Computed values

Crystal; Case; Theory; Remark; Reaction threshold energy from thermochemistry at 0 K [eV]
dissociative (e,2e) ionization of gas-phase Ge(NH₂) to Ge⁺ and neutral NH₂; -; r2SCAN-D4//ωB97X-D3(BJ); not checked against measurements; 11.56
the gas-phase ion-pair formation e⁻ + MoPhCl5 → MoCl5⁻ + Ph⁺ + e⁻; -; B2GP-PLYP-D3(BJ)//ωB97X-D3(BJ); not checked against measurements; 5.36
gas-phase dissociative ionization e⁻ + BCl3(NHMe2) → BCl2(NHMe2)⁺ + Cl + 2 e⁻; -; CCSD(T)//ωB97X-D3(BJ); not checked against measurements; 10.20
gas-phase dissociative electron attachment e⁻ + HfCp2 → HfCp⁻ + Cp; -; r2SCAN-D4//ωB97X-D3(BJ); "not checked against measurements; a ground state's spin is unsure"; 4.12
dissociative electron attachment to gas-phase GeFI₂ yielding GeI₂⁻ + F; -; ωB97M-V//ωB97X-D3(BJ); not checked against measurements; 1.53
gas-phase dissociative electron attachment e⁻ + AlCl2(OEt) → AlCl(OEt) + Cl⁻; -; CCSD(T)//ωB97X-D3(BJ); not checked against measurements; 1.52
gas-phase dissociative electron attachment e⁻ + TaEtCl3 → TaCl3 + C2H5⁻; -; ωB97M-V//ωB97X-D3(BJ); "not checked against measurements; a ground state's spin is unsure; spin-contaminated"; 2.89
gas-phase dissociative ionization e⁻ + AlH(iPr) → AlH + iPr⁺ + 2 e⁻; -; ωB97M-V//ωB97X-D3(BJ); not checked against measurements; 8.62
dissociative electron attachment to gas-phase SiH₂(SH) producing SiH₂⁻ and SH; -; r2SCAN-D4//ωB97X-D3(BJ); not checked against measurements; 1.79
gas-phase ion-pair formation e⁻ + AlMeEt → AlEt⁺ + CH3⁻ + e⁻; -; ωB97M-V//ωB97X-D3(BJ); not checked against measurements; 9.19
dissociative electron attachment to gas-phase SiHF₃ yielding SiHF₂⁻ + F; -; B2GP-PLYP-D3(BJ)//ωB97X-D3(BJ); not checked against measurements; 5.34
gas-phase DI channel e⁻ + PO₂ → 2e⁻ + PO⁺ + O; -; r2SCAN-D4//ωB97X-D3(BJ); not checked against measurements; 14.05
the gas-phase dissociative ionization e⁻ + NiOI → NiI⁺ + O + 2 e⁻; -; CCSD(T)//ωB97X-D3(BJ); "not checked against measurements; a ground state's spin is unsure"; 11.93
dissociative electron attachment to gas-phase SiH₂(OH₂) yielding H⁻ and SiH(OH₂); -; ωB97M-V//ωB97X-D3(BJ); not checked against measurements; 2.57
process e⁻ + ZrCl(OH)₂ → ZrCl(OH) + OH⁻ (dissociative attachment, gas phase); -; CCSD(T)//ωB97X-D3(BJ); "not checked against measurements; a ground state's spin is unsure"; 3.99
gas-phase DI channel e⁻ + SnCl₂Br → 2e⁻ + SnClBr⁺ + Cl; -; r2SCAN-D4//ωB97X-D3(BJ); not checked against measurements; 11.64
the gas-phase ion-pair formation e⁻ + GeH3Ph → GeH2Ph⁺ + H⁻ + e⁻; -; CCSD(T)//ωB97X-D3(BJ); not checked against measurements; 9.65
EI fragmentation WO₂(OH) + e⁻ → [OH]⁺ + WO₂ + 2e⁻ (gas phase); -; CCSD(T)//ωB97X-D3(BJ); not checked against measurements; 18.15
appearance of H⁺ from gaseous CH₂FCH₂ under electron impact (co-products: C₂H₃F + 2 e⁻); parent molecule: 2-fluoroethyl radical; B2GP-PLYP-D3(BJ)//ωB97X-D3(BJ); not checked against measurements; 14.94
the gas-phase dissociative ionization e⁻ + MoO2Cl2(py) → MoO2Cl(py)⁺ + Cl + 2 e⁻; py: pyridine; B2GP-PLYP-D3(BJ)//ωB97X-D3(BJ); not checked against measurements; 10.13
the gas-phase dissociative electron attachment e⁻ + CoF(OH) → CoF + OH⁻; -; CCSD(T)//ωB97X-D3(BJ); "not checked against measurements; a ground state's spin is unsure"; 2.66
the gas-phase ion-pair formation e⁻ + VO2Cl → VOCl⁺ + O⁻ + e⁻; -; PBE0-D3(BJ)//ωB97X-D3(BJ); not checked against measurements; 12.52
gas-phase dissociative ionization e⁻ + TiCl2(NEtMe) → TiCl2 + NEtMe⁺ (rearranged) + 2 e⁻; -; r2SCAN-D4//ωB97X-D3(BJ); not checked against measurements; 8.83
gas-phase dissociative electron attachment e⁻ + Sb(vinyl) → Sb + C2H3⁻; -; CCSD(T)//ωB97X-D3(BJ); not checked against measurements; 1.71
electron-impact fragmentation of SnCl(OH)₃ gas into the cation Sn(OH)₃⁺ and the atomic anion Cl⁻; -; B2GP-PLYP-D3(BJ)//ωB97X-D3(BJ); not checked against measurements; 8.22
dissociative electron attachment to gas-phase CHCl yielding CCl⁻ + H; -; ωB97M-V//ωB97X-D3(BJ); "not checked against measurements; a ground state's spin is unsure"; 2.21
gas-phase dissociative ionization e⁻ + AlH(NHMe) → Al(NHMe) + H⁺ + 2 e⁻; -; PBE0-D3(BJ)//ωB97X-D3(BJ); not checked against measurements; 15.46
the gas-phase dissociative ionization e⁻ + GeH3(CF3) → GeH3 + CF3⁺ + 2 e⁻; -; B2GP-PLYP-D3(BJ)//ωB97X-D3(BJ); not checked against measurements; 12.31
electron-impact fragmentation of SiHFBrI gas into the cation SiFBrI⁺ and the atomic anion H⁻; -; B2GP-PLYP-D3(BJ)//ωB97X-D3(BJ); not checked against measurements; 10.88
dissociative electron attachment to gas-phase SiHCl₂Br yielding SiHClBr⁻ + Cl; -; PBE0-D3(BJ)//ωB97X-D3(BJ); not checked against measurements; 2.22
gas-phase dissociative ionization e⁻ + OsCp2 → OsCp + Cp⁺ + 2 e⁻; -; B2GP-PLYP-D3(BJ)//ωB97X-D3(BJ); "not checked against measurements; a structure keeps a stray imaginary mode"; 15.12
gas-phase DI channel e⁻ + SiHF₂Br → 2e⁻ + SiHF₂⁺ + Br; -; PBE0-D3(BJ)//ωB97X-D3(BJ); not checked against measurements; 12.65